DFT results

Formula & Space group & System & Method & Remark & Result \\
\hline
Sn2Ge5Si5 & P3m1 & - & GFN1-xTB (tight binding) & - & lowest zone-centre optic mode frequency (negative when imaginary) 27.10 cm^-1 \\
cementite-type Co3C & - & uniaxially strained by -3.6% along [100] & DFT-PBEsol & doubtful & energy difference ΔE with respect to the unstrained lattice 12.52 meV atom⁻¹ \\